With vdW-DF-cx, we obtain for SrMg6Al2 (P4/mmm) a volume of 24.5 Å³/atom.
With BEEF-vdW, we obtain for LaCu2Zn2 (I4/mmm) a volume of 19.1 Å³/atom.